Simulation summary

r²SCAN run on glassy InGaZnO₄, O atom (bonded to 3 In and 1 Zn; 3.43 Å from the defect) at an O vacancy (charge +2; the missing O was bonded to 3 In and 1 Zn; nearest metals In at 2.2 Å, Zn at 2.3 Å, In at 2.4 Å, In at 2.6 Å and Ga at 3.1 Å) (remark: not checked against measurements; a learned potential made the glass; without the cell's charged background, about 0.2 eV higher per unit of positive charge; with the core hole its sign may differ) finished: O 1s BE shift (initial state only) vs. mean O BE of the defect-free film = 0.59 eV, defect-induced initial-state shift in the O 1s binding energy of the same atom = 0.30 eV